First-principles data

Calculations on WRh2Ni in I4/mmm with DFT-LDA yield an average DOS within approximately ±0.2 eV of the Fermi level of 0.943 states/eV per atom and an average v_F of 3.159 10⁵ m/s.

With SOGGA, we obtain for CsLiNiF6 in #149 a volume of 16.0 Å3/atom.

With HSE, we obtain for SnGeSSe in #160 a theoretical bandgap of 0.55 eV.

Calculations on RhPt2Al2 in #164 with GGA-PBEsol yield a formation energy of -0.85 eV per atom.